DFT results

Al3Sc (#221), Cr_Al center / RPBE (remark: not checked against measurements) / ΔE_f relative to the most stable Cr site (Al-rich limit set by E_f = 0 for a native defect): 1.19 eV / ΔE_f relative to the most stable Cr site (Sc-rich limit set by E_f = 0 for a native defect): 0.00 eV / ΔE_f relative to the most stable Cr site (midpoint chemical potentials): 0.00 eV